Relaxed structures from a DFT study of F on O's site next to Ga on Al's site in Al2O3 (C2/m); on the Al site with 4 O at a mean 1.77 Å and the O site with 3 Al at a mean 1.83 Å

They can include metastable forms, forms that only their symmetry keeps from distorting, and reference structures, such as a clean host or a free molecule. Many lattices were held, and may come from another functional. Learned potentials proposed many of the starting structures, and made any amorphous part.

A supercell with the defect (75 Al, 1 F, 1 Ga and 113 O atoms, net moment 1 μB), relaxed in HSE06:
190
Lattice="1.3533 11.64 -5.4554 -10.4556 5.82 -5.4297 3.1978 7.275 10.8979" pbc="T T T"
Al -8.434 14.556 -9.274
Al -8.436 17.465 -9.272
O -8.057 11.647 -7.554
O -8.038 14.556 -7.564
O -8.031 17.466 -7.566
Al -5.221 16.004 -7.062
Al -5.223 13.091 -7.043
O -4.29 14.548 -6.769
O -4.28 11.643 -6.744
Al -2.458 14.538 -6.473
Al -8.344 10.186 -6.421
Al -8.345 13.103 -6.423
Al -8.341 16.014 -6.43
O -6.521 10.188 -5.777
O -0.604 11.64 -5.817
O -6.515 13.095 -5.799
O -6.508 16.004 -5.808
O -6.502 18.907 -5.802
O -8.506 8.735 -5.056
O -2.592 10.187 -5.08
O -8.506 11.645 -5.056
O -2.587 13.098 -5.084
O -8.501 14.55 -5.064
O -2.583 15.993 -5.106
Al -0.76 10.186 -4.462
Al -0.761 13.078 -4.454
Al -6.665 5.818 -4.445
Al -6.673 8.733 -4.43
Al -6.67 11.643 -4.429
Al -6.661 14.552 -4.44
Al -6.651 17.46 -4.447
Al -6.655 20.361 -4.432
O -4.827 8.738 -4.122
O 1.082 10.191 -4.131
O -4.823 11.644 -4.116
O 1.08 13.1 -4.133
O -4.814 14.549 -4.125
O -4.799 17.458 -4.132
Al -3.892 7.279 -3.852
Al -3.886 10.189 -3.834
Al -3.881 13.095 -3.831
Al -3.874 16 -3.833
O -1.056 14.571 -3.351
O -6.97 4.362 -3.312
O -6.971 7.272 -3.308
O -1.073 8.733 -3.335
O -6.977 10.19 -3.296
O -1.074 11.639 -3.319
O -6.969 13.1 -3.303
O -6.957 16.009 -3.311
O -6.951 18.905 -3.303
O -6.961 21.819 -3.3
O -3.499 4.354 -2.148
O -3.498 7.286 -2.146
O -3.49 10.194 -2.129
O -3.478 13.101 -2.125
O -3.486 16.012 -2.118
O -3.485 18.905 -2.118
Al -0.638 5.825 -1.659
Al -6.576 7.274 -1.601
Al -0.646 8.746 -1.644
Al -6.571 10.19 -1.594
Al -0.665 11.655 -1.613
Al -6.566 13.098 -1.597
Al -0.678 14.58 -1.623
Al -6.565 16.005 -1.601
Al -6.557 18.912 -1.598
Al -6.563 21.822 -1.596
Ga -0.711 17.456 -1.475
O 0.27 4.365 -1.321
O -5.636 5.819 -1.322
O 0.27 7.287 -1.327
O -5.643 8.732 -1.316
O 0.274 10.199 -1.331
O -5.633 11.643 -1.308
O 0.264 13.111 -1.34
O -5.633 14.55 -1.311
O 0.355 15.937 -1.253
O -5.631 17.457 -1.3
O -5.63 20.37 -1.307
Al -3.795 5.82 -1.031
Al -3.812 8.742 -1.014
Al -3.792 11.649 -0.988
Al 2.11 13.102 -0.997
Al -3.791 14.557 -0.976
Al -3.794 17.458 -0.96
Al -3.789 20.364 -0.977
O -1.952 5.821 -0.459
O -1.951 2.894 -0.406
O -1.952 8.748 -0.408
O -1.958 11.641 -0.365
O -1.965 14.552 -0.357
O -7.851 10.184 -0.338
O -7.852 13.095 -0.343
O -2.059 17.46 -0.147
O -3.937 7.287 0.349
O -3.942 10.184 0.37
O 1.96 11.639 0.36
O -3.948 13.09 0.376
O 1.982 14.532 0.381
O -3.978 15.975 0.396
O -3.978 18.945 0.395
O -3.947 21.833 0.376
Al -2.083 4.284 0.852
Al -2.083 7.36 0.85
Al -2.114 10.207 0.998
Al -8.012 11.638 1.029
Al -2.111 13.106 0.994
Al -2.151 16.016 1.071
Al -2.152 18.903 1.07
O -0.29 4.375 1.326
O -0.289 7.268 1.321
O -6.162 8.728 1.335
O -0.272 10.183 1.313
O -6.169 11.639 1.341
O -0.271 13.096 1.316
O -6.183 14.544 1.345
O -6.183 17.463 1.343
O -6.185 20.383 1.341
O -0.287 16.011 1.356
O -0.288 18.903 1.353
Al 0.661 2.914 1.624
Al 0.665 5.821 1.624
Al -5.226 7.277 1.623
Al 0.663 8.729 1.615
Al -5.232 10.185 1.626
Al 0.665 11.64 1.604
Al -5.236 13.095 1.627
Al 0.662 14.555 1.6
Al -5.259 16.003 1.637
Al 0.668 17.457 1.62
Al -5.259 18.923 1.635
F -2.457 5.824 1.803
O -2.41 8.713 2.101
O -2.424 11.645 2.132
O -2.432 14.54 2.154
O -2.486 17.459 2.234
O -2.434 20.378 2.152
O 1.104 2.905 3.318
O 1.092 5.82 3.321
O 1.1 8.734 3.31
O -4.83 10.181 3.332
O 1.065 11.636 3.309
O -4.836 13.094 3.335
O 1.067 14.547 3.31
O -4.856 16.004 3.344
O 1.073 17.458 3.326
O 1.06 20.363 3.308
Al -2.033 8.703 3.829
Al -2.02 11.632 3.839
Al -2.019 14.544 3.856
Al -2.015 17.457 3.903
O -1.091 10.172 4.111
O -6.985 11.638 4.149
O -1.084 13.088 4.129
O -6.986 14.544 4.148
O -1.005 7.34 4.194
O -1.08 15.996 4.152
Al 0.755 10.179 4.446
Al 0.76 13.091 4.44
Al 0.762 15.999 4.448
Al 0.797 4.36 4.467
Al 0.794 7.279 4.462
Al -5.142 11.637 4.468
Al -5.145 14.547 4.473
Al 0.76 18.913 4.452
O -3.318 8.727 5.097
O 2.596 10.19 5.073
O -3.311 11.642 5.089
O 2.594 13.096 5.064
O -3.316 14.554 5.096
O 2.594 16.005 5.074
O 0.622 5.819 5.838
O 0.623 8.742 5.829
O 0.603 11.638 5.803
O -5.3 13.097 5.833
O 0.605 14.55 5.808
Al 2.439 8.73 6.444
Al -3.466 10.178 6.447
Al 2.438 11.638 6.419
Al 2.437 14.553 6.422
O -1.626 10.176 6.766
O -1.624 13.095 6.766
Al -0.694 11.634 7.043
Al -0.694 8.718 7.051
O 2.135 13.097 7.549
O 2.132 7.275 7.586
O 2.136 10.191 7.568
Al 2.535 7.27 9.289
Al 2.556 10.179 9.26
